1. orthorhombic CdCu2Se4Si (space group Pmn2_1), Tl replacing Cd, site fraction 1/4: HSE06 computed width of the largest electronic gap close to E_F 1.090 eV, computed energy separation between the highest filled and lowest empty states 0.000 eV
2. cubic ordered TiMn4Al0.25Ga0.75 (space group P-43m): PBEsol density of states N(E) averaged over approximately E_F ± 0.4 eV 1.257 states/eV per atom, spin polarization near E_F 0.45 %, maximum local spin moment 0.011 μB
3. rhombohedral Ca3La2 (space group R-3m), neutral vacancy on the La sublattice, 35 atoms/cell: r2SCAN density of states N(E) averaged over approximately E_F ± 0.4 eV 1.302 states/eV per atom
4. orthorhombic ordered K0.5Rb0.5AgO2 (space group Amm2): PBEsol volume 20.0 Å³/atom
5. hexagonal ordered Nb2CSi0.5Sn0.5 (space group P-6m2), neutral Si-on-Sn antisite defect, 32-site supercell, all Δμ = 0 relative to the elemental phases: HSE06 (remark: doubtful: it includes the strain energy of another functional's geometry) E_form 0.13 eV
6. tetragonal Ir2PdZr (space group P4/mmm), Sc replacing Zr, site fraction 1/8: r2SCAN density of states N(E) averaged over approximately E_F ± 0.4 eV 0.668 states/eV per atom
7. orthorhombic InNSc2 (001) (space group Cmcm), slab thickness = 4.5 Å: PET-OMAD-S (machine-learned potential) surface formation energy 1.10 J/m2
8. tetragonal MoNTa (110) (space group P4/nmm), slab thickness = 4.3 Å: r²SCAN+SOC surface formation energy 2.42 J/m2
9. IrRh3 (space group I4/mmm), (100) surface, 3.8 Å film: r2SCAN surface formation energy 2.72 J/m2
10. triclinic BiSbSe2Te (space group P-1), I replacing Se (next to 2 Bi and 1 Sb), site fraction 1/12: r²SCAN+D3(BJ) substitution energy 0.32 eV
11. rhombohedral Co3Pt3Ti2 (space group R-3m): optB88-vdW ΔE_f -0.58 eV per atom
12. beta-InSe (space group P63/mmc), Cd substituting for Se, 1 in 16: r²SCAN+D3(BJ) (remark: doubtful) substitution energy 2.91 eV
13. hexagonal Mg2RhSi (space group P6_3/mmc), neutral vacancy on the Si sublattice, 32-site supercell, all Δμ = 0 relative to the elemental phases: r²SCAN+D3(BJ)-ATM E_form 2.84 eV
14. triclinic Cd3HgS4Se2Zn2 (space group P1): HSE06 volume 24.7 Å³/atom
15. FeNi2 (space group P-3m1), neutral Fe vacancy, 27-atom cell: PBEsol+DMFT maximum dynamically screened moment of a d shell in the paramagnetic state 2.249 μB, maximum instantaneous local moment of a d shell 2.604 μB
16. monoclinic AlNi5Pt6 (100) (space group C2/m), slab thickness = 12.9 Å: PBEsol+DMFT maximum dynamically screened moment of a d shell in the paramagnetic state 0.527 μB, maximum instantaneous local moment of a d shell 1.069 μB, mass enhancement factor 2.006